When Al₂MgS₂Se₂ [P2] is calculated with HSE06 hybrid DFT (remark: doubtful: it includes the strain energy of another functional's geometry), the mixing energy relative to MgAl₂Se₄ and MgAl₂S₄ in the P4̄2m structure is 3.211 meV/atom.